Calculated properties

* 4-layer stack of InSe in AbbA BccB AbbA BccB stacking, sites lettered from the bottom, anions in capitals: rev-vdW-DF2 with spin-orbit coupling (remark: not checked against measurements) layer 1 contribution to the CBM (layers counted from the bottom) 23 %, layer 2 contribution to the CBM (layers counted from the bottom) 28 %, layer 3 contribution to the CBM (layers counted from the bottom) 26 %, layer 4 contribution to the CBM (layers counted from the bottom) 23 %
* 4-layer stack of BN in Ab Bc Ab Bc stacking, sites lettered from the bottom, anions in capitals: rev-vdW-DF2 with spin-orbit coupling (remark: not checked against measurements) layer 1 contribution to the CBM (layers counted from the bottom) 8 %, layer 2 contribution to the CBM (layers counted from the bottom) 49 %, layer 3 contribution to the CBM (layers counted from the bottom) 29 %, layer 4 contribution to the CBM (layers counted from the bottom) 13 %
* MoSe2 (4 ML, layer sequence AbA BcB AbA BcB), sites lettered from the bottom, anions in capitals: r2SCAN+rVV10 (remark: not checked against measurements) layer 1 contribution to the CBM (layers counted from the bottom) 15 %, layer 2 contribution to the CBM (layers counted from the bottom) 31 %, layer 3 contribution to the CBM (layers counted from the bottom) 41 %, layer 4 contribution to the CBM (layers counted from the bottom) 14 %
* multilayer MoS2 with 4 layers arranged as AbA–BcB–CaC–AcA, sites lettered from the bottom, anions in capitals: r2SCAN+rVV10 (remark: not checked against measurements) layer 1 contribution to the CBM (layers counted from the bottom) 100 %, layer 2 contribution to the CBM (layers counted from the bottom) 0.00 %, layer 3 contribution to the CBM (layers counted from the bottom) 0.00 %, layer 4 contribution to the CBM (layers counted from the bottom) 0.00 %